Calculated properties

Crystal	Space group	System	Functional	ε_∞ used in AMSET
potassium zinc gallium phosphide K4ZnGa12P10	I-43m	temperature: 600, bands: hse06, carriers: electrons, doping: 19	perturbation theory (r2SCAN)	10.9
intermetallic Ba4PtBi2	I-42d	temperature: 600, bands: hse06, carriers: electrons, doping: 19	perturbation theory (r2SCAN)	12.4
GaCuSi2As4	I-42m	temperature: 600, bands: hse06, carriers: holes, doping: 19	perturbation theory (r2SCAN)	14.6
In2Te3S2	C2/m	temperature: 300, bands: hse06, carriers: electrons, doping: 19	perturbation theory (r2SCAN)	10.3